compound	symmetry	system	functional	remark	result	measured
C$_{6}$H$_{6}$S$_{6}$	P2$_{1}$/c, monoclinic	at 6 GPa	r2SCAN+D3(BJ)	-	computed smallest direct gap 2.349 eV	-
CoCdCsH$_{6}$	P312, trigonal	at 9 GPa	DFT-HSE06	-	lattice constant a 4.562 Å; lattice constant c 5.733 Å; density 4.988 g/cm³; mean distance to the nearest neighbour 1.680 Å; shortest distance from H to its first shell of neighbours 1.509 Å; longest distance from H to its first shell of neighbours 1.509 Å	-
BiScO$_{3}$	Cc, monoclinic	at 10 GPa	DFT-r2SCAN	-	computed smallest direct gap 2.983 eV	-
V$_{4}$BaO$_{6}$	P4/mmm, tetragonal	lattice fixed to that of BaNb$_{4}$O$_{6}$	DFT-PBEsol	doubtful	reflectance at 589 nm 36.09 %; refractive index at 589 nm 2.020; extinction coefficient at 589 nm 1.877; refractive index at 193 nm 1.910; extinction coefficient at 193 nm 1.565	-
Al$_{8}$NbTi$_{3}$	Cm, monoclinic	-	WC	-	density of states within about 0.4 eV of the Fermi level 0.450 states/eV per atom	-
Sn$_{5}$Al$_{6}$	R$\bar{3}$c, rhombohedral	-	DFT-r2SCAN	doubtful	electron effective mass 0.08 m_e	-
OsSc$_{2}$LiO$_{6}$	P2$_{1}$/c, monoclinic	(001) plane strained biaxially by +1.5%	DFT-r2SCAN	-	lattice constant a 5.125 Å; lattice constant b 5.416 Å; lattice constant c 9.007 Å; density 5.985 g/cm³; mean distance to the nearest neighbour 1.997 Å; shortest distance from Li to its first shell of neighbours 1.995 Å	-
Fe7Co3PdNi3	P4mm	-	HISS	-	computed band gap 0.00 eV	-
PtNiBa$_{2}$Se$_{6}$	P$\bar{3}$m1, trigonal	-	WC	doubtful: it includes the strain energy of another functional's geometry	formation energy -0.91 eV/atom	-
InCu$_{3}$Sb$_{2}$	Cmcm, orthorhombic	-	DFT-r2SCAN	-	formation energy 0.00 eV/atom	-
In6GaAs7	R3	-	DFT (LDA)	-	formation energy -0.24 eV/atom	-
Au3Sn	Fm-3m	-	TM	-	volume 18.7 Å³/atom	-
Zr4N	Pm-3m	-	PET-OMat-S (machine-learned potential)	-	longitudinal speed of sound in a polycrystal 5.561 km/s; transverse speed of sound in a polycrystal 2.937 km/s; elastic Debye temperature 366.4 K	-
CoNi2Pd	P4/mmm	on the lattice of CoPt2Pd	DFT-PBEsol	-	density of states within about 0.2 eV of the Fermi level 1.351 states/eV per atom; mean Fermi velocity 2.692 10⁵ m/s; spin polarisation near the Fermi level -69.94 %; largest spin moment on one atom 1.913 μB; magnetocrystalline anisotropy (positive for an easy axis) -0.073 meV/atom; magnetocrystalline anisotropy per volume (positive for an easy axis) -0.849 MJ/m³	-
C$_{4}$H$_{6}$Cl$_{10}$Ge$_{4}$	P$\bar{1}$, triclinic	-0.5% axial strain in the [010] direction	HSE06+D3	-	computed smallest direct gap 5.394 eV; energy relative to the unstrained cell 0.085 meV/atom; uniaxial stress, positive in tension -0.065 GPa	-
bcc Sn	Im$\bar{3}$m, cubic	-	SCAN	-	density of states within about 0.2 eV of the Fermi level 0.543 states/eV per atom; mean Fermi velocity 15.61 10⁵ m/s	-
Zr$_{2}$Sn$_{3}$SSe$_{9}$	P3m1, trigonal	-	r2SCAN+D3(BJ)	-	computed smallest direct gap 1.167 eV	-
Sr2Ti2Sb2OF2	I4/mmm	+1.5% biaxial strain in the (001) plane	DFT-PBEsol	-	density of states within about 0.2 eV of the Fermi level 0.406 states/eV per atom; energy relative to the unstrained cell 4.184 meV/atom; mean in-plane stress, positive in tension 2.262 GPa	-
Ni$_{4}$Rh	I4/mmm, tetragonal	-	PBEsol+DMFT	-	largest lasting moment of a d shell in the paramagnet 0.329 μB; largest instantaneous moment of a d shell 1.268 μB; mass enhancement of the quasiparticles 2.043	-
GaCo$_{2}$Ir$_{2}$Mn$_{2}$Si	P$\bar{4}$m2, tetragonal	-	DFT-PBEsol	-	lowest optical phonon at the zone centre (negative if imaginary) 93.88 cm⁻¹	-
BiInTi$_{6}$	Pm$\bar{3}$, cubic	-	DFT-r2SCAN	-	formation energy -0.17 eV/atom	-
Al$_{2}$SiO$_{5}$	Cmcm, orthorhombic	-	HISS	-	bulk modulus 252 GPa	Al2SiO5 (sillimanite, Pnma): bulk modulus = 171 GPa (300 K)
Sn$_{3}$TiS$_{8}$	R$\bar{3}$m, rhombohedral	(11$\bar{2}$0) plane strained biaxially by -1%	DFT-r2SCAN	-	lattice constant a 7.327 Å; lattice constant c 17.31 Å; density 4.056 g/cm³; mean distance to the nearest neighbour 2.503 Å; shortest distance from Ti to its first shell of neighbours 2.459 Å; longest distance from Ti to its first shell of neighbours 2.465 Å	-
CuCd$_{7}$	Cmmm, orthorhombic	-	HISS	-	volume 20.9 Å³/atom	-